Computed values

Mo(110) slab with a p(2×1) array of O adatoms in threefold-coordinated hollows (½ monolayer), surface Mo atom (bonded to 2 O and 10 Mo, and to O of the adsorbate; 1.1 Å below the adsorbate-free surface's top heavy atom) beside the adsorbed product of the step H2O → OH* + H* (H2O dissociates at a bond to H), surface coverage 0.89 nm⁻² | RPBE ΔSCF on r2SCAN+rVV10 geometries (remark: the product may have lower forms) | Mo 3d5/2 binding energy (referenced to the Fermi level, calibrated to one measured line): 228.35 eV | ΔBE(Mo 3d5/2) vs. the substrate peak: 0.46 eV